| Compound | System | Method | Remark | Result |
|---|---|---|---|---|
| mono-Cl-terminated Ge(111), one Cl per top-layer Ge | etch step (*Ge)3GeCl + Cl(g) → (*Ge)2GeCl2 + *Ge• (Cl• breaking the Ge-Ge back bond), 1.25 nm² cell | rev-vdW-DF2//r2SCAN+rVV10 | not checked against measurements; without the halogen atom's spin-orbit coupling | adsorption energy of the unreacted molecule (negative = exothermic) -0.40 eV |
| a-SiO2 (4.1 OH/nm²) | etch step (*O)2Si(OH)2 + H3PO4(g) → (*O)Si(OH)2(OPO(OH)2) + *OH (H3PO4 breaking the Si-O back bond; once the site has reacted with 1 H2O), at the Si that starts bonded to O at 1.61, O at 1.63, O at 1.63 and O at 1.63 Å, whose 1.63 Å bond breaks, 1.45 nm² cell | RPBE//r2SCAN+rVV10 | not checked against measurements; one patch of a glass that a learned potential made; one site of one small amorphous model; the surface is metastable, as it has a lower form | adsorption energy of the pre-reaction complex (negative if exothermic) -0.37 eV; ΔE (separated reactants → product) 0.05 eV; E(product) − E(separated reactants) at the best site found -0.09 eV |